Compound; Space group; System; Method; Remark; Result
clean rutile TiO2(110) surface; -; etch step ClF3(g) → ClF2 (on 1 O) + F (on 1 Ti) (ClF3 breaking its Cl-F bond), 1.15 nm² cell; ωB97M-V//r2SCAN+rVV10; "not checked against measurements; sensitive to the slab's thickness"; "pre-reaction adsorption energy, negative for a bound state -0.74 eV; reaction energy referenced to the separated reactants -1.83 eV"
gas-phase reaction SiH2Me2 → SiHMe + CH4; -; -; ωB97M(2)//PBE0-D3(BJ); -; ΔrH(298 K) 222.7 kJ mol⁻¹
In(EtCp) adsorbed on hydroxylated α-Al2O3(0001), with 15.3 bridging OH per nm²; -; coverage 0.73 per nm², intact; ωB97M-V//r2SCAN+rVV10; not checked against measurements; ΔE_ads (negative means binding) -0.78 eV
InGaZnO4 (amorphous, quench rate = 270 K/ps); -; "Ga atom (bonded to 4 O; 3.75 Å from the defect) at an O vacancy (charge +2; the missing O was bonded to 3 In and 1 Ga; nearest metals In at 2.0 Å, In at 2.2 Å, Ga at 2.8 Å, In at 2.8 Å and In at 3.5 Å)"; r2SCAN; "not checked against measurements; a learned potential made the glass; the structure isn't a minimum in HSE06; includes a lasting rearrangement of the glass; without the cell's charged background, about 0.2 eV higher per unit of positive charge; with the core hole its sign may differ"; "initial-state Ga 1s core-level shift (CLS) from the mean Ga binding energy in the defect-free film -0.13 eV; initial-state ΔBE(Ga 1s) vs. the same atom without the defect -0.26 eV"
intermetallic LaCu2Sn2; P4/nmm; r2SCAN structure; r2SCAN + Boltzmann transport with a constant relaxation time; this method missed its lab check on Hall coefficients for a constant mean free path; "ordinary Hall coefficient R_0 at 295 K in a weak field parallel to a (negative for electron-like carriers) 3.57 ×10⁻¹⁰ m³/C; low-field ordinary Hall coeff. (295 K, B ∥ c, n-type negative) 2.03 ×10⁻¹⁰ m³/C; ordinary R_H at 295 K (low-field limit, directional average, negative if electron-like) 3.06 ×10⁻¹⁰ m³/C"
magnesium nickel silicide Mg2Ni3Si; R-3m; (11-20) top surface, current along [1-10-1], single crystal with fully diffuse surfaces; r2SCAN + a Boltzmann size-effect model; "not checked against measurements; its bulk resistivity comes from a calculation that missed its lab check"; "square-wire resistivity at 295 K and 5 nm linewidth 33.4 μΩ-cm; square-wire resistivity at 295 K and 10 nm linewidth 23.3 μΩ-cm; square-wire resistivity at 295 K and 20 nm linewidth 18.1 μΩ-cm"
an isolated pair of neutral Rb and Pb atoms; -; lowest electronic state found, head-on collision, by centre-of-mass energy; scalar-relativistic PBE0; not checked against measurements; "turning-point distance for a collision energy of 300 eV 0.983 Å; turning-point distance for a collision energy of 1000 eV 0.729 Å; turning-point distance for a collision energy of 3000 eV 0.528 Å"
CO2(ads) → CO(ads) + O(ads) on TiN(100) with mixed N/Ti termination; -; -; harmonic transition-state theory on optB88-vdW//rev-vdW-DF2; the same calculation in rev-vdW-DF2 missed its lab check on barriers; "log10(k_1/s⁻¹), forward step, T = 200 °C 9.7; log10(k_1/s⁻¹), forward step, T = 300 °C 10.5; log10(k_1/s⁻¹), forward step, T = 400 °C 11.1; log10 of the backward rate constant in site⁻¹ s⁻¹ at 300 °C and unit coverages 7.7; log10 of the fraction of gas-phase collisions with the surface that lead to reaction at 300 °C 0.0"
Ne + Hf system (two neutral atoms in free space); -; lowest electronic state found, relative to the separate atoms; scalar-relativistic LDA; "not checked against measurements; lacks spin-orbit coupling, which matters here"; "energy relative to the separated atoms at R = 0.8 Å 188.2 eV; energy relative to the separated atoms at R = 0.9 Å 115.7 eV; energy relative to the separated atoms at R = 1 Å 73.35 eV; energy relative to the separated atoms at R = 1.1 Å 46.95 eV; energy relative to the separated atoms at R = 1.2 Å 29.93 eV; energy relative to the separated atoms at R = 1.3 Å 18.94 eV"
CH2CHCH(ads) → CHCHCH(ads) + H(ads) on IrAl(110) with mixed Al/Ir termination; -; -; optB88-vdW//rev-vdW-DF2; the same calculation in rev-vdW-DF2 missed its lab check; E_a from the adsorbed reactant 0.44 eV
the gas-phase dissociative ionization e⁻ + MoCl4I → MoCl4 + I⁺ + 2 e⁻; -; -; r2SCAN-D4//ωB97X-D3(BJ); "not checked against measurements; includes a large, rough spin-orbit shift"; thermodynamic threshold (T = 0 K) 11.22 eV
*SiHCl3 → *SiHCl2 + *Cl over Rh(111); -; -; RPBE//rev-vdW-DF2; not checked against measurements; ΔE_r (each adsorbed species calculated separately) -1.22 eV
amorphous In-Ga-Zn oxide (In:Ga:Zn = 1:3:2); -; "O atom (bonded to 1 In and 2 Ga; 3.62 Å from the defect) at an O vacancy holding one H (charge +1; as H on metal; the missing O was bonded to 2 In, 1 Ga and 1 Zn; nearest metals In at 2.1 Å, In at 2.2 Å, Ga at 2.2 Å, Zn at 2.6 Å and Zn at 3.6 Å)"; HSE06 on r2SCAN geometries; "such values missed their lab check; a learned potential made the glass"; ¹⁷O quadrupole coupling C_Q (eQV_zz/h) 4.91 MHz
gas-phase dissociative electron attachment e⁻ + (SiMeCl2)2 → SiMeCl2⁻ + SiMeCl2; -; parent molecule: 1,1,2,2-tetrachloro-1,2-dimethyldisilane; CCSD(T)//ωB97X-D3(BJ); not checked against measurements; thermodynamic threshold (T = 0 K) 1.22 eV
amorphous SiO2 with a methylated surface, used as a model of SiOCH, having 2.8 Si-CH3 and 1.4 OH per square nanometer; -; reaction Mo(CO)6 → Mo(CO)5* + CO, 1.45 nm² cell; r2SCAN+rVV10; "one patch of a glass that a learned potential made; the slab may have a lower form"; "d_TS(Mo–O) of the bond formed in the reaction 2.89 Å; Mo–C separation at the saddle point for the bond that breaks 3.10 Å; lower limit of the transition-state imaginary frequency 87 1/cm; zero-point vibrational energy (ZPVE) correction to the transition-state energy vs separated reactants -0.03 eV"
amorphous La2O3 on amorphous HfO2; -; model's 33 O atoms bonded to three Hf in the amorphous HfO2 in a stack; PBEsol on HSE06 geometries; "atoms' shifts narrowly missed their lab check; one small model of the interface; includes this model's interface dipole"; "⟨ΔE_B⟩ of O 1s (initial state, zero at the mean line inside the amorphous La2O3) 0.82 eV; min ΔE_B(O 1s, initial state) relative to the amorphous La2O3 interior mean 0.41 eV; maximum initial-state O 1s XPS chemical shift, measured from the mean peak position inside the amorphous La2O3 1.41 eV"